Computed values

We ran r²SCAN on an O atom (neighbours In at 2.00 Å (which has 5 O), In at 2.03 Å (5 O), In at 2.24 Å (6 O), In at 2.62 Å (6 O); 2.72 Å from the defect) at an O vacancy holding one H (charge +1; as H on metal; the missing O was bonded to 3 In; nearest metals In at 2.0 Å, In at 2.1 Å, In at 2.2 Å, In at 3.7 Å and In at 3.7 Å) in amorphous oxide of In and Ga in the atomic ratio 3:1 (remark: such values missed their lab check; a learned potential made the glass) and found that its ¹⁷O quadrupolar coupling constant C_Q is 4.16 MHz and its quadrupolar asymmetry parameter ηQ is 0.18. When an O atom (bonded to 2 In and 2 Zn; 2.54 Å from the defect) at interstitial H (charge +1; as a hydroxyl; nearest metals Zn at 2.5 Å, Zn at 2.5 Å, In at 2.6 Å, Zn at 2.7 Å and Ga at 3.1 Å) in amorphous InGaZnO4 is calculated with LAK on r2SCAN geometries (remark: such values missed their lab check; a learned potential made the glass; includes a lasting rearrangement of the glass), the ¹⁷O quadrupolar coupling constant C_Q is 1.85 MHz. When an O atom (bonded to 2 Ga and 2 Zn; to 2 Ga and 1 Zn without the defect; 2.69 Å from the defect) at an O vacancy (charge +2; the missing O was bonded to 1 Ga and 3 Zn; nearest metals Zn at 2.0 Å, Zn at 2.3 Å, Zn at 2.5 Å, Ga at 3.2 Å and Ga at 3.2 Å) in amorphous oxide of Ga and Zn in the atomic ratio 1:1 is calculated with LAK on r2SCAN geometries (remark: such values missed their lab check; a learned potential made the glass; includes a lasting rearrangement of the glass), the ¹⁷O quadrupolar coupling constant C_Q is 2.77 MHz. When an O atom (bonded to 3 In at 2.06 to 2.21 Å) in amorphous multicomponent oxide with In, Ga and Zn cations in a mole ratio of 3:1:1 (defect-free, quenched sample 4) is calculated with r2SCAN with semicore states (remark: such values missed their lab check; a learned potential made the glass; the sign means little, as η is near 1), the ¹⁷O quadrupolar coupling constant C_Q is 3.74 MHz. When an O atom (bonded to 3 In; to 4 In without the defect; 3.33 Å from the defect) at an O vacancy holding one H (charge +1; as H on metal; the missing O was bonded to 4 In; nearest metals In at 2.0 Å, In at 2.3 Å, In at 2.6 Å, In at 2.6 Å and In at 3.5 Å) in amorphous multicomponent oxide with In, Ga and Zn cations in a mole ratio of 4:1:1 is calculated with LAK on r2SCAN geometries (remark: such values missed their lab check; a learned potential made the glass), the ¹⁷O quadrupolar coupling constant C_Q is -1.48 MHz. We ran HSE06 on r2SCAN geometries on an O atom (bonded to 2 Ga and 1 Zn; 3.94 Å from the defect) at an O vacancy (charge 0; the missing O was bonded to 2 Ga and 1 Zn; nearest metals Ga at 1.5 Å, Ga at 1.7 Å, Zn at 2.2 Å, Ga at 3.2 Å and Ga at 3.3 Å) in amorphous oxide of Ga and Zn in the atomic ratio 2:1 (remark: such values missed their lab check; a learned potential made the glass) and found that its ¹⁷O quadrupolar coupling constant C_Q is 5.16 MHz. We ran HSE06 on r2SCAN geometries on an O atom (bonded to 2 In and 1 Ga; 3.69 Å from the defect) at an O vacancy (charge +2; the missing O was bonded to 2 In and 2 Zn; nearest metals Zn at 2.1 Å, In at 2.4 Å, In at 2.5 Å, Zn at 2.5 Å and In at 3.2 Å) in amorphous multicomponent oxide with In, Ga and Zn cations in a mole ratio of 3:1:2 (remark: such values missed their lab check; a learned potential made the glass) and found that its ¹⁷O quadrupolar coupling constant C_Q is 5.79 MHz. We ran r2SCAN with semicore states on an O atom (bonded to 4 In at 2.17 to 2.49 Å) in amorphous In2O3 (defect-free, quenched sample 2) (remark: such values missed their lab check; a learned potential made the glass) and found that its ¹⁷O quadrupolar coupling constant C_Q is 1.53 MHz. We ran r²SCAN on an O atom (bonded to 2 In and 2 Zn at 2.04 to 2.27 Å) in amorphous oxide of In and Zn in the atomic ratio 1:1 (defect-free, quenched sample 4) (remark: such values missed their lab check; a learned potential made the glass) and found that its ¹⁷O quadrupolar coupling constant C_Q is -1.87 MHz and its quadrupolar asymmetry parameter ηQ is 0.79. When an O atom (bonded to 1 In, 1 Ga and 1 Zn at 1.83 to 2.12 Å) in amorphous In-Ga-Zn oxide (In:Ga:Zn = 2:1:1) (defect-free, quenched sample 2) is calculated with r2SCAN with semicore states (remark: such values missed their lab check; a learned potential made the glass), the ¹⁷O quadrupolar coupling constant C_Q is 4.96 MHz. We ran HSE06 on r2SCAN geometries on an O atom (bonded to 2 Ga and 1 Zn; 3.04 Å from the defect) at an O vacancy holding one H (charge -1; as H on metal; the missing O was bonded to 3 Ga; nearest metals In at 1.6 Å, Zn at 1.7 Å, In at 2.6 Å, Ga at 2.7 Å and Zn at 3.9 Å) in amorphous multicomponent oxide with In, Ga and Zn cations in a mole ratio of 1:2:1 (remark: such values missed their lab check; a learned potential made the glass; metals trap two of the electrons, and in HSE06 such forms are almost never as stable as charge +1) and found that its ¹⁷O quadrupolar coupling constant C_Q is 5.78 MHz. When an O atom (bonded to 2 In and 3 Zn; to 2 In and 2 Zn without the defect; 3.19 Å from the defect) at an O vacancy (charge 0; the missing O was bonded to 2 In and 2 Zn; nearest metals Zn at 1.7 Å, In at 2.2 Å, In at 2.6 Å, Zn at 3.0 Å and Ga at 3.1 Å) in amorphous multicomponent oxide with In, Ga and Zn cations in a mole ratio of 1:1:2 is calculated with r²SCAN (remark: such values missed their lab check; a learned potential made the glass), the ¹⁷O quadrupolar coupling constant C_Q is 1.88 MHz and the quadrupolar asymmetry parameter ηQ is 0.41.